CdZnCl$_{4}$ [P2/m] / PBE+D3(BJ) / cell volume per atom 23.3 A^3/atom